bare NiAl(110), surface Ni atom (bonded to H, 6 Al and 4 Ni, and to Si of the adsorbate; level with the adsorbate-free surface's top heavy atom; one of 2 alike) beside intact adsorbed SiH2(NMe2)2, coverage 1.08 per nm² by r2SCAN ΔSCF on r2SCAN+rVV10 geometries (remark: its lab check passed, but had no case like this) → Ni 2p3/2 core-level binding energy relative to E$_F$ (calibrated against one experimental peak) 853.38 eV, Ni 2p3/2 BE shift from the substrate signal 0.51 eV, initial-state component of the Ni 2p3/2 binding energy shift with respect to the substrate line 0.51 eV, Ni 2p3/2 core-level shift from the substrate line (final-state part only) 0.00 eV
clean (010)-oriented NiSi surface (Pnma convention, b shorter than a and c), surface Ni atom (bonded to 4 Si, and to C of the adsorbate; 0.3 Å above the adsorbate-free surface's top heavy atom) beside intact adsorbed CO, adsorbate coverage of 0.89 per nm² by PBEsol ΔSCF on r2SCAN+rVV10 geometries (remark: its lab check passed, but had no case like this; the thin slab distorts; the surface is metastable, as it has a lower form; its calibration, in a metal, may not carry over) → Ni 2p3/2 core-level binding energy relative to E$_F$ (calibrated against one experimental peak) 853.64 eV